First-principles data

We ran DFT-r2SCAN on BaCu2P3Si [Ama2] and found that its energy of formation is -0.55 eV per atom.